* rhombohedral Li2Cd3Cl8 [R-3m]: r²SCAN+rVV10 density 3.45 g/cm³, cohesive energy 2.96 eV/atom
* F|Ge2|F at +1.5% strain with 15×10¹² electrons per cm²: r²SCAN Stark shift of the gap -9 meV
* monoclinic TlPb2BrCl6 [P21/m]: r²SCAN+rVV10 volume 28.7 Å³ per atom
* orthorhombic InAlS3 [Pnma]: HSE06 theoretical least direct gap 3.06 eV